Q: What does rev-vdW-DF2//r2SCAN+rVV10 give for the reaction O-H* + HBpin → O-B(pin)* + H2 (HBpin = pinacolborane) on amorphous Al₂O₃ with 7.2×10¹⁴ OH/cm² (1.11 nm² cell) (remark: not checked against measurements; one patch of a glass that a learned potential made; other bonds change too; the slab has a lower form)?
A: The reaction energy (from the separated reactants to the adsorbed products) is -1.61 eV, the reaction energy (from the separated reactants to the separated products) is -1.51 eV and the desorption energy of the gaseous product is 0.10 eV.

Task: estimate the r2SCAN+rVV10//rev-vdW-DF2 result for the reaction CCHCHCC* → CCHCHC* + C* on Rh(211) (remark: not checked against measurements; the slab's lower magnetic state isn't used).
Answer: reaction energy (each species adsorbed separately) -0.46 eV

Task: estimate the rev-vdW-DF2 result for the reaction Al(N(CH3)2)2* + TiBr4* → Al(N(CH3)2)2Br* + TiBr3* on Al-terminated γ-TiAl(110) (remark: this method puts whole depositions too far uphill).
Answer: reaction energy (each species adsorbed separately) 0.02 eV

Task: estimate the HSE06-D3(BJ)//r2SCAN+rVV10 result for the reaction O-[C3H9Si]* + MoCp2H2 → O-MoH(C5H5)2* + [C3H9Si]H (MoCp2H2 = bis(cyclopentadienyl)dihydridomolybdenum) at a full inhibitor layer of (dimethylamino)trimethylsilane (bound by SiMe3(NMe2) + H* → SiC3H9* + C2H7N; 2.8 per nm²), less one molecule per cell, on amorphous SiO₂ with 4.1×10¹⁴ OH/cm² (1.45 nm² cell) (remark: not checked against measurements; one patch of a glass that a learned potential made; the slab has a lower form).
Answer: reaction energy (from the separated reactants to the adsorbed products) 0.83 eV and reaction energy (from the separated reactants to the separated products) 1.57 eV

Q: What does optB88-vdW//r2SCAN+rVV10 give for the reaction O-H* + BCl3 → O-BCl2* + HCl on amorphous Si₂N₂O substrate exposing 1.7 NH₂, 3.4 OH and 3.4 NH sites per square nanometer (1.18 nm² cell) (remark: not checked against measurements; its edge-sharing tetrahedra may be unusually reactive; one patch of a glass that a learned potential made; the adsorbed by-product has given its proton to another atom; the slab has a lower form)?
A: The reaction energy (from the separated reactants to the adsorbed products) is -1.59 eV and the desorption energy of the gaseous product is 0.73 eV.

Task: estimate the rev-vdW-DF2//r2SCAN+rVV10 result for the reaction H* + H* → H2(g) (recombinative desorption; both atoms leave one Si atom) with both atoms from the first of two neighbouring top atoms that aren't dimerised (SiH-H and SiH-H) on H/Si(001)-(2×1) (2.36 nm² cell) (remark: not checked against measurements).
Answer: reaction energy (to the separated products) 1.51 eV and reaction energy (to the adsorbed products, before desorption) 1.72 eV

Task: estimate the optB88-vdW//rev-vdW-DF2 result for the splitting of surface-bound WCl into adsorbed tungsten and chlorine atoms on Si-terminated tetragonal WSi₂(112) (remark: this method puts whole depositions too far uphill).
Answer: reaction energy (each species adsorbed separately) 0.95 eV

Task: estimate the r2SCAN+rVV10//rev-vdW-DF2 result for conversion of the ring species cyclo[CH₂CH₂CH₂CHCH]* to cyclo[CH₂CH₂CHCHCH]* with release of H* onto Ru(101̄1) (remark: not checked against measurements).
Answer: reaction energy (each species adsorbed separately) -0.59 eV

Task: estimate the RPBE//rev-vdW-DF2 result for the reaction Ta(NH2)Cl* → Ta(HCl)(NH)* on N-terminated ε-TaN(10-11) (remark: this method puts whole depositions too far uphill).
Answer: reaction energy (each species adsorbed separately) 2.56 eV

Q: What does RPBE//rev-vdW-DF2 give for CH₃N(ads) → CH₂N(ads) + H(ads) on Al-terminated Al₃Ta(110) (remark: not checked against measurements)?
A: The reaction energy (each species adsorbed separately) is 1.14 eV.

Task: estimate the ωB97M-V//r2SCAN+rVV10 result for the ligand transfer O* + SOCl2 → O-SOCl* + Cl*, which hands Cl to a top Hf atom (originally bonded to 6 O) on bare monoclinic HfO2(-111) (1.31 nm² cell) (remark: not checked against measurements; the ligand ends on another atom).
Answer: reaction energy (from the separated reactants to the product) -3.48 eV

Task: estimate the RPBE//rev-vdW-DF2 result for the reaction Al(CH3)3I* → Al(CH3)3* + I* on Al-terminated Al3Ti(110) (remark: this method puts whole depositions too far uphill).
Answer: reaction energy (each species adsorbed separately) -0.14 eV

Task: estimate the r2SCAN+rVV10//rev-vdW-DF2 result for *CH₂CH → *C₂H₂ + *H over Cu(111) (remark: not checked against measurements).
Answer: reaction energy (each species adsorbed separately) -0.16 eV

Q: What does rev-vdW-DF2 give for CH₃CH* + O* -> CH₃C* + OH* on Ir (111) (remark: not checked against measurements)?
A: The reaction energy (each species adsorbed separately) is -0.72 eV.

Q: What does RPBE//rev-vdW-DF2 give for the reaction Ru(EtCp)* → Ru(cyclo[C(CHCH3)CHCHCHCH])* + H* on Ru/Si-terminated CsCl-type RuSi(110) (remark: this method puts whole depositions too far uphill)?
A: The reaction energy (each species adsorbed separately) is 0.88 eV.

Q: What does r2SCAN+rVV10//rev-vdW-DF2 give for acac ligand loss from Al(C₂H₅)₂(acac)* to give Al(C₂H₅)₂* and acac* on IrAl(110) with Al/Ir termination (acac: acetylacetonate) (remark: this method puts whole depositions too far uphill; a bond is so stretched that an adsorbate may be little more than its pieces)?
A: The reaction energy (each species adsorbed separately) is 0.51 eV.